compound; space group; method; result
Nb2AlC MAX phase; P63/mmc; DFT (r2SCAN); "electrical resistivity of a square nanowire 8 nm wide at room temperature (r2SCAN, with any SOC correction) 20.6 μΩ-cm; Drude relaxation time at room temperature (r2SCAN, with any spin-orbit correction) 13.3 fs; ρph(77 K) from Ziman's resistivity formula 1.57 μΩ-cm; plasma frequency (r2SCAN, with any SOC correction) 4.76 eV; (1/ρ)(dρ/dT) of the phonon-limited resistivity at room temperature in r2SCAN with any SOC correction 0.425 % per K; r2SCAN electrical resistivity anisotropy ratio (max/min, including any SOC correction) 5.05"
yttrium boride (YB12); Fm-3m, cubic; DFT (r2SCAN); "electrical resistivity of a square nanowire 8 nm wide at room temperature (r2SCAN, with any SOC correction) 21.6 μΩ-cm; Drude relaxation time at room temperature (r2SCAN, with any spin-orbit correction) 19.2 fs; ρph(77 K) from Ziman's resistivity formula 0.57 μΩ-cm; plasma frequency (r2SCAN, with any SOC correction) 5.36 eV; (1/ρ)(dρ/dT) of the phonon-limited resistivity at room temperature in r2SCAN with any SOC correction 0.499 % per K; r2SCAN electrical resistivity anisotropy ratio (max/min, including any SOC correction) 1.00"
Y-Ru-Cu compound Y3RuCu2; P4/mmm, tetragonal; DFT (r2SCAN); "electrical resistivity of a square nanowire 8 nm wide at room temperature (r2SCAN, with any SOC correction) 28.0 μΩ-cm; Drude relaxation time at room temperature (r2SCAN, with any spin-orbit correction) 11.9 fs; ρph(77 K) from Ziman's resistivity formula 3.61 μΩ-cm; plasma frequency (r2SCAN, with any SOC correction) 4.68 eV; (1/ρ)(dρ/dT) of the phonon-limited resistivity at room temperature in r2SCAN with any SOC correction 0.348 % per K; r2SCAN electrical resistivity anisotropy ratio (max/min, including any SOC correction) 1.09"
cubic perovskite BaNbO3; Pm-3m, cubic; DFT (r2SCAN); "electrical resistivity of a square nanowire 8 nm wide at room temperature (r2SCAN, with any SOC correction) 20.6 μΩ-cm; electron momentum relaxation time at room temperature (Drude model) 22.6 fs; electrical resistivity due to phonon scattering at 77 K in the Ziman approximation, using r2SCAN with any correction for spin-orbit interaction 0.51 μΩ-cm; Drude plasma frequency calculated with r2SCAN 4.67 eV; (1/ρ)(dρ/dT) of the phonon-limited resistivity at room temperature in r2SCAN with any SOC correction 0.504 % per K; r2SCAN electrical resistivity anisotropy ratio (max/min, including any SOC correction) 1.00"